DFT results

Formula & Space group & Method & Volume per atom [Å^3/atom] \\
\hline
ordered Sr$_{0.5}$Ca$_{0.5}$Zn & Pmc2$_1$ & r2SCAN meta-GGA & 28.9 \\
MnNi$_4$ & Cmmm & r²SCAN+rVV10 & 10.9 \\